Computed values

Task: estimate the r²SCAN result for CsIF6 (#166).
Answer: unit-cell parameter a 5.828 Å, length of lattice vector c 16.17 Å, calculated density 3.915 g/cm³ and mean distance to the closest neighbouring atom 2.155 Å

Q: What does HSE06+D3 give for HRhS2 (#31) (-1.6% biaxial strain in the (010) plane)?
A: The unit-cell parameter a is 3.467 Å, the lattice parameter b is 7.956 Å, the length of lattice vector c is 4.518 Å, the calculated density is 4.478 g/cm³, the mean distance to the closest neighbouring atom is 1.826 Å and the shortest Rh–neighbor distance in the first coordination shell is 2.311 Å.

Q: What does r²SCAN give for BaMgAgGa (R3m) (+3.6% uniaxial strain along [0001])?
A: The unit-cell parameter a is 4.709 Å, the length of lattice vector c is 18.21 Å, the calculated density is 4.832 g/cm³, the mean distance to the closest neighbouring atom is 2.915 Å, the shortest Ag–neighbor distance in the first coordination shell is 2.743 Å and the distance from silver to the furthest atom in its first coordination sphere is 2.870 Å.

Task: estimate the r²SCAN result for Ru8Ge (I4/mmm).
Answer: unit-cell parameter a 8.069 Å, length of lattice vector c 3.804 Å, calculated density 11.82 g/cm³ and mean distance to the closest neighbouring atom 2.600 Å

Q: What does GGA-PBEsol give for FeCo4Pd2Pt3 (#25) (at 5 GPa)?
A: The unit-cell parameter a is 2.634 Å, the lattice parameter b is 3.646 Å, the length of lattice vector c is 13.19 Å, the calculated density is 14.29 g/cm³, the mean distance to the closest neighbouring atom is 2.599 Å and the shortest Fe–neighbor distance in the first coordination shell is 2.614 Å.

Q: What does r²SCAN give for ordered Hf1.5Ti0.5CS (#164) (+1.2% biaxial strain in the (0001) plane)?
A: The unit-cell parameter a is 3.377 Å, the length of lattice vector c is 23.46 Å, the calculated density is 9.628 g/cm³, the mean distance to the closest neighbouring atom is 2.358 Å, the shortest Ti–neighbor distance in the first coordination shell is 2.217 Å and the distance from titanium to the furthest atom in its first coordination sphere is 2.217 Å.

Task: estimate the HSE06+D3 result for C6H5IN2 (#2) (at 4 GPa).
Answer: unit-cell parameter a 5.726 Å, lattice parameter b 7.736 Å, length of lattice vector c 7.858 Å, calculated density 2.554 g/cm³, mean distance to the closest neighbouring atom 1.200 Å and mean first-shell distance ⟨R⟩ for the I site 2.401 Å

Task: estimate the r²SCAN result for Ag8Li (#164) (-1.5% uniaxial strain along [0001]).
Answer: unit-cell parameter a 2.918 Å, length of lattice vector c 20.67 Å, calculated density 9.479 g/cm³, mean distance to the closest neighbouring atom 2.827 Å, shortest Ag–neighbor distance in the first coordination shell 2.741 Å and distance from silver to the furthest atom in its first coordination sphere 2.918 Å

Q: What does HSE give for Cu4Zr2Te5S (Cm) (+3% biaxial strain in the (001) plane)?
A: The unit-cell parameter a is 20.66 Å, the lattice parameter b is 4.178 Å, the length of lattice vector c is 7.175 Å, the calculated density is 6.007 g/cm³, the mean distance to the closest neighbouring atom is 2.563 Å and the shortest S–neighbor distance in the first coordination shell is 2.286 Å.

Task: estimate the r²SCAN result for W5Al2C3 (#166).
Answer: unit-cell parameter a 3.023 Å, length of lattice vector c 48.42 Å, calculated density 13.12 g/cm³, mean distance to the closest neighbouring atom 2.252 Å, shortest W–neighbor distance in the first coordination shell 2.103 Å and distance from tungsten to the furthest atom in its first coordination sphere 2.181 Å

Q: What does HSE give for Cs3Rb2CuBiSb (#160)?
A: The unit-cell parameter a is 6.427 Å, the length of lattice vector c is 29.59 Å, the calculated density is 4.537 g/cm³ and the mean distance to the closest neighbouring atom is 3.351 Å.

Q: What does HSE06+D3 give for C2H6Se6 (#14) (-0.5% uniaxial strain along [010])?
A: The unit-cell parameter a is 9.365 Å, the lattice parameter b is 4.314 Å, the length of lattice vector c is 15.41 Å, the calculated density is 2.905 g/cm³, the mean distance to the closest neighbouring atom is 1.517 Å and the shortest C–neighbor distance in the first coordination shell is 1.461 Å.